First-principles data

MgZr(BO$_{3}$)$_{2}$ (R$\bar{3}$, rhombohedral) was studied in r2SCAN, where its bulk modulus equals 149 GPa.
MnNiAs (Pnma, orthorhombic) was studied in r2SCAN, where its bulk modulus equals 125 GPa.
Bi$_{4}$In$_{8}$Ga$_{4}$O$_{21}$ (Cm, monoclinic) was studied in PBEsol, where its bulk modulus equals 120 GPa.
Within r2SCAN+rVV10, Cu$_{2}$ZnGe$_{5}$P$_{8}$ (C2, monoclinic) is found to have a bulk modulus of 92 GPa.
MgTcRuB$_{2}$ (Pmc2$_{1}$, orthorhombic) was studied in PBEsol, where its bulk modulus equals 241 GPa.
Mg2VO3 (P-3m1) was studied in r2SCAN, where its bulk modulus equals 174 GPa.
Within r2SCAN, MgSc$_{2}$ZrN$_{4}$ (P4/mmm, tetragonal) is found to have a bulk modulus of 207 GPa.
Ni(BrO3)2 (P21) was studied in r2SCAN+U, where its bulk modulus equals 32 GPa.
Within r2SCAN, BaCaTl$_{6}$ (P4/mmm, tetragonal) is found to have a bulk modulus of 33 GPa.
Within r2SCAN+rVV10, NaCl-type HgPo is found to have a bulk modulus of 54 GPa.
Lu$_{3}$Mg$_{2}$AlTi$_{2}$O$_{12}$ (I4$_{1}$/acd, tetragonal) was studied in r2SCAN, where its bulk modulus equals 162 GPa.
Ca$_{2}$ZrN$_{2}$ (R$\bar{3}$m, rhombohedral) was studied in r2SCAN+rVV10, where its bulk modulus equals 88 GPa.
Cs3Ge (C2) was studied in r2SCAN, where its bulk modulus equals 3 GPa.
Ni$_{2}$Cu$_{5}$Be (P4/mmm, tetragonal) was studied in r2SCAN, where its bulk modulus equals 178 GPa.
Within PBEsol, W4Mo2O15F3 (P-3m1) is found to have a bulk modulus of 181 GPa.
Within PBEsol, HfTeS (C2/m, monoclinic) is found to have a bulk modulus of 24 GPa.
Within r2SCAN+U, macedonite (PbTiO$_{3}$) is found to have a bulk modulus of 71 GPa. Experiment gives PbTiO3 (P4mm) a bulk modulus of 81.56 GPa.
InAlO$_{3}$ (Pna2$_{1}$, orthorhombic) was studied in r2SCAN, where its bulk modulus equals 165 GPa.
Gd3Ti4SbO14 (P21) was studied in r2SCAN+U, where its bulk modulus equals 151 GPa.
Within r2SCAN+U+rVV10, TlPbMn$_{2}$SeBr$_{5}$ (Amm2, orthorhombic) is found to have a bulk modulus of 31 GPa.
layered perovskite La$_{2}$Ti$_{2}$O$_{7}$ (P2$_{1}$, monoclinic) was studied in r2SCAN, where its bulk modulus equals 145 GPa.
Within r2SCAN, LaMoBO$_{6}$ (P2$_{1}$, monoclinic) is found to have a bulk modulus of 101 GPa.
Ca$_{9}$Pd (P$\bar{3}$m1, trigonal) was studied in r2SCAN, where its bulk modulus equals 19 GPa.
FeCo$_{2}$Be (P4/mmm, tetragonal) was studied in r2SCAN, where its bulk modulus equals 187 GPa.